When an extra W atom in organosilicate low-k glass (SiCOH) with one methyl group bonded to each Si (charge +1, mean over cells) is calculated with PBEsol on r²SCAN geometries (remark: not checked against measurements; the glass is a bond-switching model; a saddle is unconfirmed; a lower path may be missing; an electronic state is unsure), the energy barrier to migrate 10 Å from the most stable site is 4.56 eV.

We ran DD-PBE0 on r²SCAN geometries on an extra Ga atom in amorphous TiO2 (charge +3, mean over cells) (remark: not checked against measurements; a learned potential made the glass; a lower path may be missing) and found that its energy barrier to migrate 10 Å from the most stable site is 2.05 eV.

When an extra Rh atom in amorphous SiOₓ with x = 1.75 (charge +1, mean over cells) is calculated with PBEsol on r²SCAN geometries (remark: not checked against measurements; the glass is a bond-switching model; an electronic state is unsure), the energy barrier to migrate 10 Å from the most stable site is 3.23 eV.

We ran r²SCAN+rVV10 on r²SCAN geometries on a single interstitial Tl atom in a-Al2O3 (charge +1, mean over cells) (remark: not checked against measurements; a learned potential made the glass; a lower path may be missing; the glass settles at the lowest site, which raises the barrier) and found that its energy barrier to migrate 10 Å from the most stable site is 4.84 eV.